| Crystal | Space group | Case | Functional | Remark | Result |
|---|---|---|---|---|---|
| Cu₂ZnSi₂ | C2/m, #12 | (001)-plane biaxial strain: -1% | r²SCAN | - | density of states within about 0.2 eV of the Fermi level 0.274 states/eV per atom; mean in-plane stress, positive in tension -1.389 GPa |
| Gd₃SnC | Pm3̄m, #221 | - | GGA-PBEsol | - | density of states within about 0.2 eV of the Fermi level 0.530 states/eV per atom; spin polarisation near the Fermi level -13.96 %; largest spin moment on one atom 6.853 μB |
| Ta2Pd | I4/mcm | - | rVV10 | - | density of states within about 0.2 eV of the Fermi level 1.011 states/eV per atom |
| Sc4Sn3Ge | Pmm2 | -1% uniaxial strain along [001] | GGA-PBEsol | - | density of states within about 0.2 eV of the Fermi level 0.579 states/eV per atom; energy relative to the unstrained cell 1.324 meV/atom; uniaxial stress, positive in tension -1.787 GPa |
| Ba2FeNbO6 | P4/mmm | started as P4/mmm | r²SCAN | - | density of states within about 0.2 eV of the Fermi level 0.148 states/eV per atom; spin polarisation near the Fermi level -55.35 %; largest spin moment on one atom 4.001 μB |
| Nb₇Mn | I4/mmm, #139 | - | GGA-PBEsol | - | density of states within about 0.2 eV of the Fermi level 1.039 states/eV per atom |
| MnCo | Pm-3m | - | LDA | - | density of states within about 0.2 eV of the Fermi level 1.040 states/eV per atom; mean Fermi velocity 2.878 10⁵ m/s; spin polarisation near the Fermi level 76.42 %; largest spin moment on one atom 2.495 μB; magnetocrystalline anisotropy (positive for an easy axis) 0.000 meV/atom; magnetocrystalline anisotropy per volume (positive for an easy axis) 0.000 MJ/m³ |
| V₂CoGa | Ama2, #40 | - | GGA-PBEsol | - | density of states within about 0.2 eV of the Fermi level 0.909 states/eV per atom |
| ScIr2Ga4 | R-3m | - | LDA (VWN) | - | density of states within about 0.2 eV of the Fermi level 0.487 states/eV per atom |
| TaW₂S₄Se₂ | P3m1, #156 | (0001)-plane biaxial strain: +2.25% | rev-vdW-DF2 | - | density of states within about 0.2 eV of the Fermi level 0.293 states/eV per atom; energy relative to the unstrained cell 14.33 meV/atom; mean in-plane stress, positive in tension 5.171 GPa |
| layered perovskite Sr2RuO4 | I4/mmm | - | MS1 | - | density of states within about 0.2 eV of the Fermi level 0.501 states/eV per atom |
| Zr₃Ru₂Pt | P4/mmm, #123 | (001)-plane biaxial strain: +2% | r²SCAN-L | - | density of states within about 0.2 eV of the Fermi level 0.807 states/eV per atom; energy relative to the unstrained cell 8.647 meV/atom; mean in-plane stress, positive in tension 3.395 GPa |
| Pd₆AuCu | P4/mmm, #123 | [001] axis strained by +2.4%, remaining dimensions unchanged | GGA-PBEsol | - | density of states within about 0.2 eV of the Fermi level 1.063 states/eV per atom; energy relative to the unstrained cell 6.159 meV/atom; uniaxial stress, positive in tension 5.462 GPa |
| Ti3HfCN3 | P4/mmm | +3% uniaxial strain along [110] | r²SCAN+SOC | - | density of states within about 0.2 eV of the Fermi level 0.389 states/eV per atom |
| ordered YP₀.₈Sb₀.₂ | R3̄m, #166 | - | v2-sregTM | - | density of states within about 0.2 eV of the Fermi level 0.150 states/eV per atom |
| ordered TiP₀.₅Sb₀.₅ | P6₃/mmc, #194 | uniaxial strain ∥ [112̄0]: +2% | HSE12s | - | density of states within about 0.2 eV of the Fermi level 0.289 states/eV per atom; energy relative to the unstrained cell 3.228 meV/atom; uniaxial stress, positive in tension 2.993 GPa |
| sulfur (S) | P4₁2₁2, #92 | external pressure of 4 GPa | LDA | doubtful | density of states within about 0.2 eV of the Fermi level 0.472 states/eV per atom |
| La₃LuNi₄Sn₂ | Amm2, #38 | - | r²SCAN | - | density of states within about 0.2 eV of the Fermi level 0.646 states/eV per atom |
| TiZr2CrN4 | R3m | - | GGA-PBEsol | - | density of states within about 0.2 eV of the Fermi level 0.313 states/eV per atom; spin polarisation near the Fermi level -20.23 %; largest spin moment on one atom 1.900 μB |
| Nb₃Ag₂ | P6₃/mmc, #194 | - | r²SCAN | - | density of states within about 0.2 eV of the Fermi level 0.803 states/eV per atom |
| In₂BiTe | P4/mmm, #123 | - | r²SCAN | - | density of states within about 0.2 eV of the Fermi level 0.358 states/eV per atom; mean Fermi velocity 9.922 10⁵ m/s |
| SbNiCl₆ | R3̄, #148 | external pressure of 3 GPa | LDA | - | density of states within about 0.2 eV of the Fermi level 0.398 states/eV per atom; spin polarisation near the Fermi level 72.61 %; largest spin moment on one atom 0.664 μB |
| LaTiPt₂Ge₂ | P3̄m1, #164 | keeping the LaTiNi₂Ge₂ lattice | LAK | - | density of states within about 0.2 eV of the Fermi level 0.520 states/eV per atom |
| Sc₂ZrPd | P4/mmm, #123 | biaxially strained by +1% in the (001) plane, cell otherwise fixed | LDA | - | density of states within about 0.2 eV of the Fermi level 1.165 states/eV per atom; mean Fermi velocity 2.904 10⁵ m/s |
| rocksalt lanthanum antimonide | - | - | optB86b-vdW | - | density of states within about 0.2 eV of the Fermi level 0.139 states/eV per atom |
| Ir2CoAl4 | P4/mmm | on the lattice of Cu2CoAl4 | MS1 | - | density of states within about 0.2 eV of the Fermi level 0.329 states/eV per atom; spin polarisation near the Fermi level 39.50 %; largest spin moment on one atom 0.738 μB |
| hexagonal close-packed ruthenium | - | uniaxial strain ∥ [112̄0]: +1.5% | WC | - | density of states within about 0.2 eV of the Fermi level 0.817 states/eV per atom; mean Fermi velocity 6.419 10⁵ m/s; energy relative to the unstrained cell 4.909 meV/atom; uniaxial stress, positive in tension 7.498 GPa |
| lithium nickel oxide (LiNiO₂) | I4₁/amd, #141 | - | r²SCAN | - | density of states within about 0.2 eV of the Fermi level 0.264 states/eV per atom |
| Ru₇Ni₃ | P6̄m2, #187 | - | GGA-PBEsol | - | density of states within about 0.2 eV of the Fermi level 1.079 states/eV per atom |
| Sc₄As₂PSe | P4/mmm, #123 | - | LDA | - | density of states within about 0.2 eV of the Fermi level 0.221 states/eV per atom |
| trinickel silicide (Ni₃Si) | Fm3̄m, #225 | - | GGA-PBEsol | - | density of states within about 0.2 eV of the Fermi level 0.660 states/eV per atom; mean Fermi velocity 4.547 10⁵ m/s |
| Ba₂TaPt₄Si₃ | P4̄m2, #115 | - | HSE | - | density of states within about 0.2 eV of the Fermi level 0.452 states/eV per atom |